an O vacancy near the interface of amorphous Al2O3 on amorphous In3GaZn2O8, 0.6 Å into the amorphous In3GaZn2O8 from interface 2, at a site bonded to 1 Al + 1 Ga + 1 In; TASK (remark: one site in one model; a metastable level in HSE06; the glass itself may hold the carrier; the same calculation in HSE06 missed its lab check); thermodynamic transition level ε(+1/0) relative to the valence band maximum of amorphous In3GaZn2O8: 1.15 eV
an O vacancy near the interface of amorphous HfO2 on amorphous In3GaZn2O8, 0.8 Å into the amorphous HfO2 from interface 1; TASK (remark: one site in one model; one charge is only metastable; the defect moves or rebonds away from this site; a lower structure may be missing; the same calculation in HSE06 missed its lab check); thermodynamic transition level ε(+2/0) relative to the valence band maximum of amorphous In3GaZn2O8: 3.50 eV